DFT results

When Nb5Ge3C in P63/mcm is calculated with r2SCAN, the number of 4d electrons per niobium atom in filled states is 4.2, the occupied Nb 4d band centre relative to E_F is -2.93 eV, the number of 4s electrons per germanium atom in filled states is 1.2, the occupied Ge 4s band centre relative to E_F is -9.65 eV, the number of 4p electrons per germanium atom in filled states is 2.8 and the occupied Ge 4p band centre relative to E_F is -3.71 eV.

When ZnSnAs2 in R3m is calculated with r2SCAN+rVV10, the total DOS at the Fermi energy calculated with SOC is 0.017 per eV per atom.

When RaTaF7 in P2_1/m is calculated with r2SCAN, the n-type DOS effective mass is 15 mₑ, the effective density of states at the conduction band edge at room temperature is 1.4e+21 cm⁻³, the E_CB2 − E_CB1 is 0.00 eV, the effective mass (holes) is 11 mₑ, the hole density-of-states effective mass is 13 mₑ and the VB effective density of states at room temperature is 1.2e+21 cm⁻³.

When Li3Cr2PuSe6 in C2/m is calculated with r2SCAN, the effective mass of holes at an angle of 7° to [10−1] is 1.2 mₑ, the effective mass of holes at an angle of 9° to [101] is 1.9 mₑ and the b-axis hole mass m_h,b is 4.0 mₑ.

We ran r2SCAN on LaCu8Zn4 in I4/mmm and found that its cell volume per atom is 14.1 Å³/atom.

We ran r2SCAN on GdNi2B2C in I4/mmm and found that its 5d-projected local density of states at the Fermi level per eV per gadolinium atom is 0.46, its 4f-projected local density of states at the Fermi level per eV per gadolinium atom is 0.042, its 3d-projected local density of states at the Fermi level per eV per nickel atom is 0.57, its 2p-projected local density of states at the Fermi level per eV per boron atom is 0.21 and its 2p-projected local density of states at the Fermi level per eV per carbon atom is 0.091.

We ran HSE06 on Y4C2TeSe in P-6m2 and found that its calculated electronic band gap is 0.00 eV.

We ran r2SCAN+rVV10 on Hg2SeIBr in C2/m and found that its Bader volume averaged over Hg sites is 26.3 Å^3, its Bader volume averaged over Se sites is 29.9 Å^3, its Bader volume averaged over I sites is 45.1 Å^3 and its Bader volume averaged over Br sites is 35.3 Å^3.

We ran r2SCAN on RhCuZn3 in Cmcm and found that its small-sphere absorption in water over the 400–700 nm range is 22 μm²/μm³ and its small-sphere absorption in water over the 700–1350 nm range is 4.2 μm²/μm³.

We ran r2SCAN on SrNF in C2/m and found that its main component V_zz of the EFG tensor at Sr is -3.89 ×10²¹ V/m², its EFG asymmetry (Sr) is 0.54, its magnitude of the Sr quadrupole coupling constant is 28.7 MHz, its highest zero-field quadrupole resonance frequency of the Sr nuclei is 4.66 MHz, its main component V_zz of the EFG tensor at N is 0.29 ×10²¹ V/m² and its EFG asymmetry (N) is 0.67.

We ran r2SCAN on BaIrSi2 in R-3m and found that its Fermi-level density of states is 0.65 per eV per atom.

We ran r2SCAN on YAlSn2 in P4/mmm and found that its lightness (L*) is 87, its CIELAB a* is 1, its CIELAB b* is 1 and its C*_ab is 2.

When BaIr2In3 in Cmcm is calculated with r2SCAN, the cell volume per atom is 23.6 Å³/atom.

When MnPt12In3 in P4/mmm is calculated with r2SCAN, the mean Bader charge on manganese atoms is 1.13 e, the mean Bader charge on platinum atoms is -0.38 e and the mean Bader charge on indium atoms is 1.15 e.

When Lu2O2Se in P6_3/mmc is calculated with r2SCAN shifted to the HSE06 gap, the long-wavelength limit of the optical refractive index n_∞ is 2.29, the high-frequency relative permittivity is 5.25, the refractive index n (λ = 589 nm) is 2.36, the optical birefringence (λ → ∞) is 0.036, the birefringence at a wavelength of 589 nm is 0.036 and the constringence is 25.

When ScRhGa3 in Pm-3m is calculated with r2SCAN, the mean Bader charge on scandium atoms is 1.49 e, the mean Bader charge on rhodium atoms is -1.14 e and the mean Bader charge on gallium atoms is -0.12 e.

We ran r2SCAN on Nb2MoCr in P4/mmm and found that its rigidity modulus is 63.2 GPa, its modulus of elasticity is 169 GPa, its ν is 0.34, its mass density is 8.71 g/cm³, its bulk modulus is 175 GPa and its A^U is 1.4.

We ran r2SCAN on Y2WO6 in P2_12_12_1 and found that its hole effective mass along a is 10 mₑ, its c-axis hole mass m_h,c is 19 mₑ and its b-axis hole mass m_h,b is 19 mₑ.

When RaGa(BO3)F2 in P6_3/m is calculated with r2SCAN, the hole effective mass m_h* in the (001) plane is 2.6 mₑ.

We ran r2SCAN+rVV10 on BaLuAgTe3 in Cmcm and found that its VBM-referenced center of mass of the occupied Lu 4f partial DOS is -5.52 eV, its number of 5s electrons per tellurium atom in filled states is 1.8, its VBM-referenced center of mass of the occupied Te 5s partial DOS is -10.95 eV, its number of 5p electrons per tellurium atom in filled states is 4.9 and its VBM-referenced center of mass of the occupied Te 5p partial DOS is -2.44 eV.

We ran r2SCAN on Sr2Pt3GeSi4 in P-4m2 and found that its main component V_zz of the EFG tensor at Sr is -2.47 ×10²¹ V/m², its EFG asymmetry (Sr) is 0.77, its magnitude of the Sr quadrupole coupling constant is 18.2 MHz, its highest zero-field quadrupole resonance frequency of the Sr nuclei is 2.89 MHz, its main component V_zz of the EFG tensor at Ge is -15.2 ×10²¹ V/m² and its EFG asymmetry (Ge) is 0.00.

We ran r2SCAN on ZrRh2 in C2/m and found that its mean Bader charge on zirconium atoms is 1.67 e and its mean Bader charge on rhodium atoms is -0.84 e.

When HfInH in P-6m2 is calculated with r2SCAN, the number of 5d electrons per hafnium atom in filled states is 3.1, the occupied Hf 5d band centre relative to E_F is -2.92 eV, the number of 5s electrons per indium atom in filled states is 1.1, the occupied In 5s band centre relative to E_F is -5.82 eV, the number of 5p electrons per indium atom in filled states is 2.1 and the occupied In 5p band centre relative to E_F is -3.03 eV.

We ran r2SCAN on La3PtIn11 in P4/mmm and found that its Fermi-level density of states is 0.43 per eV per atom.

When HfPd5Cu2 in I4/mmm is calculated with r2SCAN, the closest Pd–Cu contact distance is 2.60 Å, the closest Hf–Pd contact distance is 2.78 Å and the NN Pd–Pd separation is 2.78 Å.

We ran r2SCAN on Cs2Li2B2P4O15 in P-1 and found that its closest B–O contact distance is 1.45 Å, its closest P–O contact distance is 1.49 Å, its closest Li–O contact distance is 1.87 Å and its closest Cs–O contact distance is 3.06 Å.

When TaB2 in I4_1/amd is calculated with r2SCAN, the Fermi-level density of states is 0.30 per eV per atom.

We ran HSE06 on Ba2Lu2O5 in Ima2 and found that its calculated electronic band gap is 3.80 eV.

We ran r2SCAN on Rh4SnSb3 in Pm and found that its C46 is 0.6 GPa.

When C6H15ClN2O in P2_1 is calculated with HSE06, the calculated electronic band gap is 6.02 eV.

When LiBiPt2O4 in P4/nmm is calculated with r2SCAN shifted to the HSE06 gap with spin–orbit coupling, the long-wavelength limit of the optical refractive index n_∞ is 3.02, the high-frequency relative permittivity is 9.11, the refractive index n (λ = 589 nm) is 3.89, the optical birefringence (λ → ∞) is 0.137, the birefringence at a wavelength of 589 nm is 0.489 and the photon energy at which the direct absorption coefficient reaches 1 μm⁻¹ is 1.88 eV.

We ran r2SCAN on Sr3Zn8In3 in Immm and found that its unscreened Drude plasma energy is 4.35 eV, its lowest unscreened intraband plasma energy over electric-field directions is 3.81 eV, its energy of the lowest plasmon mode is 11.15 eV, its plasmonic quality factor −ε_1/ε_2 at 633 nm is 0.75, its fraction of incident sunlight absorbed by an opaque specimen is 29 % and its luminous transmittance T_lum for a 10 nm thin film is 21 %.